DFT results

tetragonal Ba<sub>8</sub>Sb<sub>5</sub>I (space group I-4) / r2SCAN+rVV10 / ionisation energy of a hydrogen-like donor: 31.5 meV / donor Bohr radius: 12.4 angstrom / effective static dielectric constant seen by a point charge: 18.3
rhombohedral CrZr<sub>6</sub>Cl<sub>12</sub> (space group R-3) / r2SCAN+rVV10 / ρ<sub>calc</sub>: 3.67 g/cc / energy above the convex hull of competing phases: 78 meV atom⁻¹ / cohesion energy: 4.77 eV per atom
Hf2Ti2Nb2CdB10O2 (space group P-6m2) / DFT (r2SCAN) / ρ<sub>calc</sub>: 7.45 g/cc / energy above the convex hull of competing phases: 111 meV atom⁻¹ / cohesion energy: 6.71 eV per atom / DOS at the Fermi level: 0.17 per eV per atom
Cu3Ta4O12 (space group Im-3) / DFT (r2SCAN) / ΔH<sub>f</sub>: -2.42 eV per atom